Computed values

Rh (space group Fm3̄m), freestanding 3.08-nm-thick (111)-oriented thin film, 14 atomic layers by PBEsol on rescaled r2SCAN geometries (remark: functionals differ widely on its moments) => density of states at the Fermi level 1.36 states/(eV atom)
Ta (space group Im-3m), free-standing 1.06 nm diameter [100] nanowire, 16 atoms per repeat by r2SCAN (remark: magnetic here, unlike the bulk, perhaps spuriously; another spin state competes) => density of states at the Fermi level 0.858 states/(eV atom)
Ru (space group P6₃/mmc), freestanding 0.7-nm-thick (101̄0)-oriented thin film, 6 atomic layers, both faces Ru-terminated and cut 0.78 Å above the next layer, with 8.7 N atoms/nm² adsorbed in an ordered layer on the top face by r2SCAN (remark: magnetic here, unlike the bulk, perhaps spuriously; functionals differ widely on its moments) => density of states at the Fermi level (per atom of the conductor) 0.997 states/(eV atom)
CuAl2 (space group I4/mcm), randomly placed Cu vacancies, 6.2 per 100 lattice sites, or 19% of the Cu sites by r2SCAN on PBEsol geometries => density of states at the Fermi level 0.35 states/(eV atom)
TaSi₂ (space group P6₂22), randomly distributed substitutional Ta on Si sites, 12.2 per 100 lattice sites, or 18% of the Si sites by r2SCAN on PBEsol geometries => density of states at the Fermi level 0.38 states/(eV atom)
Al3Sc (space group Pm-3m), free-standing 1.68 nm diameter [111] nanowire, 92 atoms per repeat, as Al69Sc23 by RPBE on rescaled r2SCAN geometries => density of states at the Fermi level 0.497 states/(eV atom)
Ni₂Al₃ (space group P3̄m1), randomly distributed substitutional Al on Ni sites, 12.0 per 100 lattice sites, or 30% of the Ni sites by LDA on PBEsol geometries (remark: many defects may have changed form on relaxing) => density of states at the Fermi level 0.33 states/(eV atom)
Mo (space group Im-3m), randomly placed interstitial H atoms, 6.0 per 100 lattice sites by LDA on PBEsol geometries => density of states at the Fermi level 0.63 states/(eV atom)